Simulation summary

Within DFT-r2SCAN, a tetragonal YZnSn<sub>2</sub>(100) slab (space group P4/nmm) (6.5 Å thick layer) is found to have a surface formation energy of 0.97 J/m².

Within DFT-HSE06, the (110) surface of Mg8Bi (space group I4/mmm) (13.7 Å film) (remark: doubtful: it includes the strain energy of another functional's geometry) is found to have a surface formation energy of 0.75 J/m².